HSE06 on r2SCAN geometries run on amorphous InGaZnO4 of low density (5.53 g/cm³), Ga atom (bonded to 4 O; 2.51 Å from the defect) at an O vacancy holding two H (charge +2; as one H on metal and a hydroxyl; the missing O was bonded to 2 In and 1 Zn; nearest metals In at 2.1 Å, In at 2.1 Å, Zn at 2.6 Å, Zn at 3.6 Å and Zn at 3.6 Å) (remark: such values missed their lab check; a learned potential made the glass) finished: NQCC C_Q for Ga-71 = -18.9 MHz